Compound & System & Method & Remark & Log10 of the rate of crossing the barrier in s⁻¹ (from the gas at 1 Torr, per free site, 300 °C) & Log10 of the rate of crossing the barrier in s⁻¹ (from the gas at 1 Torr, per free site, 400 °C) & Log10 of the rate constant of crossing the barrier in s⁻¹ (from the adsorbed state, 100 °C) & Log10 of the rate constant of crossing the barrier in s⁻¹ (from the adsorbed state, 200 °C) & Log10 of the rate constant of crossing the barrier in s⁻¹ (from the adsorbed state, 300 °C) & Log10 of the rate constant of crossing the barrier in s⁻¹ (from the adsorbed state, 400 °C) \\
\hline
α-cristobalite SiO$_2$(101) surface with a single-silanol density of 4.9 nm⁻² & reaction O-VCl3* + NH3 → O-VCl2(NH2)* + HCl (co-reactant's ligand exchange; following O-H* + VCl4 → O-VCl3* + HCl; the grafted V is bonded to one O and one OH of the surface), 1.63 nm² surface cell & transition-state theory on rev-vdW-DF2//r²SCAN+rVV10 & r2SCAN+rVV10 missed its lab check on barriers; a lower path may exist; the products lie above the transition state & -0.8 & -0.4 & -7.5 & -3.4 & -0.7 & 1.2 \\